Computed values

We ran PBEsol ΔSCF on r2SCAN+rVV10 geometries on a surface Ta atom (bonded to 10 Ta, and to 2 C and Mg of the adsorbate; 0.3 Å above the adsorbate-free surface's top heavy atom; one of 3 alike) beside reacted MgCp2 (split into C10H8Mg (on Ta) and 2 × H (on Ta)) on Ta(110) (clean surface) (coverage 0.81 per nm²) (remark: its lab check passed, but had no case like this; other products may be lower) and found that its Ta 4f7/2 core-level binding energy relative to EF (calibrated against one experimental peak) is 22.18 eV and its Ta 4f7/2 relative binding energy (substrate line set to zero) is 0.61 eV.